Ti2TaVN2 in P4mm, -1.5% biaxial strain in the (100) plane by MS1 => reflectance at 589 nm 54.36 %, refractive index n (λ = 589 nm) 2.804, imaginary refractive index (589 nm) 3.179, refractive index n (λ = 193 nm) 1.692, imaginary refractive index (193 nm) 2.366
PbSe2 in Pbcn by DFT-PBEsol => reflectance at 589 nm 40.12 %, refractive index n (λ = 589 nm) 3.603, refractive index n (λ = 193 nm) 0.838, imaginary refractive index (193 nm) 1.706
rock-salt SnTe in Fm-3m, +1% uniaxial strain along [111] by vdW-DF-cx => reflectance at 589 nm 72.71 %, refractive index n (λ = 589 nm) 3.281, imaginary refractive index (589 nm) 5.456, refractive index n (λ = 193 nm) 1.510, imaginary refractive index (193 nm) 2.076 [measured: unstrained SnTe (rock salt, Fm-3m): refractive index = 6.5 (300 K)]
ZrRuSi in P-62m, +3.6% shear strain between [1-100] and [0001] by SCAN => reflectance at 589 nm 53.35 %, refractive index n (λ = 589 nm) 4.350, imaginary refractive index (589 nm) 2.946, refractive index n (λ = 193 nm) 1.770, imaginary refractive index (193 nm) 1.861
BaLaFeNbO6 in I-4 by DFT-PBEsol => reflectance at 589 nm 18.94 %, refractive index n (λ = 589 nm) 2.474, imaginary refractive index (589 nm) 0.374, refractive index n (λ = 193 nm) 2.075, imaginary refractive index (193 nm) 0.996
Mg4CuGa in I422, at 6 GPa by DFT (r2SCAN) => reflectance at 589 nm 78.40 %, refractive index n (λ = 589 nm) 1.845, imaginary refractive index (589 nm) 5.106, refractive index n (λ = 193 nm) 0.390, imaginary refractive index (193 nm) 1.749
YLu2Au3 in P4/mmm, on the lattice of YSc2Au3 by DFT (r2SCAN) => reflectance at 589 nm 63.38 %, refractive index n (λ = 589 nm) 1.025, imaginary refractive index (589 nm) 2.664, refractive index n (λ = 193 nm) 1.995, imaginary refractive index (193 nm) 1.935
TiW2Mn in P4/nmm, -1.2% biaxial strain in the (001) plane by LAK => reflectance at 589 nm 54.46 %, refractive index n (λ = 589 nm) 4.076, imaginary refractive index (589 nm) 3.168, refractive index n (λ = 193 nm) 1.353, imaginary refractive index (193 nm) 3.044
CdGaSiN3 in Cc, on the lattice of ZnGaSiN3 by HSE06+BSE => reflectance at 589 nm 16.03 %, refractive index n (λ = 589 nm) 2.335
Hf2IrRhCo2Ga2 in P-4m2 by DFT (LDA) => reflectance at 589 nm 50.16 %, refractive index n (λ = 589 nm) 4.034, imaginary refractive index (589 nm) 2.653, refractive index n (λ = 193 nm) 1.682, imaginary refractive index (193 nm) 2.349
Ta3SBr7 in Cm, -3% uniaxial strain along [010] by rev-vdW-DF2 => reflectance at 589 nm 26.42 %, refractive index n (λ = 589 nm) 3.054, imaginary refractive index (589 nm) 0.409, refractive index n (λ = 193 nm) 2.620, imaginary refractive index (193 nm) 1.623
CaYPd4Si2P2 in P4mm, +3% uniaxial strain along [110], other dimensions held by DFT (r2SCAN) => reflectance at 589 nm 43.52 %, refractive index n (λ = 589 nm) 2.472, imaginary refractive index (589 nm) 2.335, refractive index n (λ = 193 nm) 1.857, imaginary refractive index (193 nm) 1.695
AlBiS in Pnma by DFT (r2SCAN) (remark: doubtful: the result may have an error that comes from the set-up or the analysis) => reflectance at 589 nm 28.37 %
In2GaTe2S in P4mm, at 1 GPa by TM => reflectance at 589 nm 35.51 %, refractive index n (λ = 589 nm) 3.014, imaginary refractive index (589 nm) 1.607, refractive index n (λ = 193 nm) 1.020, imaginary refractive index (193 nm) 2.074
SnSi6C3Ge4 in Cm, +1.5% uniaxial strain along [100] by MS-B86bl => reflectance at 589 nm 50.95 %, refractive index n (λ = 589 nm) 4.334, imaginary refractive index (589 nm) 2.626, refractive index n (λ = 193 nm) 1.400, imaginary refractive index (193 nm) 2.287
Sn4PbZnSe6 in C2/m by DFT-PBEsol => reflectance at 589 nm 60.08 %, refractive index n (λ = 589 nm) 4.947, imaginary refractive index (589 nm) 3.769, refractive index n (λ = 193 nm) 1.258, imaginary refractive index (193 nm) 1.670
ZrHf2Al4 in I4/mmm by DFT (r2SCAN) => reflectance at 589 nm 49.95 %, refractive index n (λ = 589 nm) 3.330, imaginary refractive index (589 nm) 2.804, refractive index n (λ = 193 nm) 1.605, imaginary refractive index (193 nm) 2.612
Cu10AlCo in P-62m by DFT-PBEsol => reflectance at 589 nm 71.30 %, imaginary refractive index (589 nm) 4.143, refractive index n (λ = 193 nm) 1.119, imaginary refractive index (193 nm) 1.741
ordered Ta2Se0.25S0.75 in I4mm, at 6 GPa by rev-vdW-DF2 => reflectance at 589 nm 53.19 %, refractive index n (λ = 589 nm) 3.119, imaginary refractive index (589 nm) 3.112, refractive index n (λ = 193 nm) 1.963, imaginary refractive index (193 nm) 2.640
Ca2SrCuO4 in Cmmm, on the lattice of Ca2CdCuO4 by DFT-PBEsol => reflectance at 589 nm 8.244 %, refractive index n (λ = 589 nm) 1.798, imaginary refractive index (589 nm) 0.093, refractive index n (λ = 193 nm) 2.320, imaginary refractive index (193 nm) 0.971
Cr2B in I4/mcm by revTPSS => reflectance at 589 nm 59.89 %, refractive index n (λ = 589 nm) 3.628, imaginary refractive index (589 nm) 3.842, refractive index n (λ = 193 nm) 1.288, imaginary refractive index (193 nm) 2.422
YPd5Te in P4/mmm by DFT (LDA) => reflectance at 589 nm 57.44 %, refractive index n (λ = 589 nm) 2.788, imaginary refractive index (589 nm) 3.443, refractive index n (λ = 193 nm) 1.298, imaginary refractive index (193 nm) 1.889
WAs2 in C2/m by SCAN => reflectance at 589 nm 46.64 %, refractive index n (λ = 589 nm) 4.381, imaginary refractive index (589 nm) 1.971, refractive index n (λ = 193 nm) 2.080, imaginary refractive index (193 nm) 3.077
In5AlP3Sb3 in P3m1 by DFT-PBEsol => reflectance at 589 nm 41.32 %, refractive index n (λ = 589 nm) 4.142, imaginary refractive index (589 nm) 1.340, refractive index n (λ = 193 nm) 0.868, imaginary refractive index (193 nm) 2.223
Pd9CoSn2 in P4/mmm by DFT-PBEsol => reflectance at 589 nm 67.37 %, refractive index n (λ = 589 nm) 2.588, imaginary refractive index (589 nm) 4.342, refractive index n (λ = 193 nm) 1.315, imaginary refractive index (193 nm) 1.668
Zr2Ru6C in Fm-3m by LAK => reflectance at 589 nm 48.83 %, refractive index n (λ = 589 nm) 3.968, imaginary refractive index (589 nm) 2.518, refractive index n (λ = 193 nm) 1.459, imaginary refractive index (193 nm) 2.771
normal spinel magnesium aluminum oxide, -0.75% uniaxial strain along [111] by DSH => reflectance at 589 nm 5.080 %, refractive index n (λ = 589 nm) 1.582, imaginary refractive index (589 nm) 0.000, refractive index n (λ = 193 nm) 1.670, imaginary refractive index (193 nm) 0.000 [measured: unstrained MgAl2O4 (Fd-3m): refractive index = 1.72 (mean index)]
C49 zirconium disilicide, +2.25% uniaxial strain along [100], other dimensions held by MVS => reflectance at 589 nm 52.25 %, refractive index n (λ = 589 nm) 4.015, imaginary refractive index (589 nm) 2.913, refractive index n (λ = 193 nm) 1.913, imaginary refractive index (193 nm) 2.843 [measured: unstrained ZrSi2 (Cmcm): refractive index = 3.544]
Na2MnSnS4 in I-4 by hybrid DFT (HSE06) => reflectance at 589 nm 16.00 %, refractive index n (λ = 589 nm) 2.333, imaginary refractive index (589 nm) 0.000, refractive index n (λ = 193 nm) 2.183, imaginary refractive index (193 nm) 1.024
CaAg4P2 in R-3m by DFT-PBEsol => reflectance at 589 nm 50.34 %, refractive index n (λ = 589 nm) 3.651, imaginary refractive index (589 nm) 2.788, refractive index n (λ = 193 nm) 1.395, imaginary refractive index (193 nm) 1.714
Cd3SnS3Te in Amm2 by DFT (r2SCAN) => reflectance at 589 nm 34.85 %, refractive index n (λ = 589 nm) 3.140, imaginary refractive index (589 nm) 1.462, refractive index n (λ = 193 nm) 1.410, imaginary refractive index (193 nm) 1.701
VCr2 in P21/m by DFT-PBEsol => reflectance at 589 nm 62.75 %, refractive index n (λ = 589 nm) 4.053, imaginary refractive index (589 nm) 4.241, refractive index n (λ = 193 nm) 0.749, imaginary refractive index (193 nm) 2.402